Computed values

We ran WC on neutral antisite Mg on the Zn sublattice (Mg$_\text{Zn}$) in MgCd$_2$ZnSe$_4$ (P$\bar{4}$2m) (32-atom cell) and found that its calculated largest gap near E$_F$ is 1.261 eV and its calculated energy gap between occupied and unoccupied states is 1.261 eV.

We ran PBEsol0 on LaMoO4F (C2/m) and found that its calculated largest gap near E$_F$ is 6.013 eV and its calculated energy gap between occupied and unoccupied states is 6.013 eV.

We ran DD-PBE0 on a Cl atom occupying an I lattice site (Cl$_\text{I}$) in PbBrI (R$\bar{3}$m) (1 in 8) and found that its calculated largest gap near E$_F$ is 3.327 eV and its calculated energy gap between occupied and unoccupied states is 3.327 eV.

We ran hybrid DFT (HSE06) on neutral antisite Ca on the Sr sublattice (Ca$_\text{Sr}$) in Sr$_2$CaMoN$_4$ (Pmn2$_1$) (32-atom cell) and found that its calculated largest gap near E$_F$ is 3.199 eV and its calculated energy gap between occupied and unoccupied states is 3.199 eV.

We ran hybrid DFT (HSE06) on Sb substituting for As (site 3 of 5) in Al2B4PAs5 (Cm) (1 in 15) and found that its calculated largest gap near E$_F$ is 1.150 eV and its calculated energy gap between occupied and unoccupied states is 1.150 eV.

We ran hybrid DFT (HSE06) on Ba2Ca2As2O (I4/mmm) and found that its calculated largest gap near E$_F$ is 1.124 eV and its calculated energy gap between occupied and unoccupied states is 1.124 eV.

When a neutral O-site vacancy (V$_\text{O}$) (4-fold site) in Ga$_2$O$_3$ (P6$_3$/mmc) (40-atom cell) is calculated with DFT-PBEsol, the calculated largest gap near E$_F$ is 1.348 eV and the calculated energy gap between occupied and unoccupied states is 1.348 eV. Experimentally, undoped Ga2O3 (C2/m) has a band gap of 4.9 eV (direct).

When a Fe atom occupying a Zn lattice site (Fe$_\text{Zn}$) (site 3 of 3) in MgZn$_6$O$_7$ (I$\bar{4}$m2) (8.33% Fe) is calculated with DD-RSH-CAM (remark: doubtful), the calculated largest gap near E$_F$ is 1.971 eV.